Task: estimate the PBEsol result for TiPdSi in Pnma.
Answer: shear modulus (VRH average) 95.23 GPa, polycrystalline Young's modulus (Hill) 243.3 GPa, Hill-averaged Poisson ratio 0.278, isotropic aggregate VP 6.655 km s⁻¹, vt (polycrystal) 3.692 km s⁻¹ and θD^el 502.7 K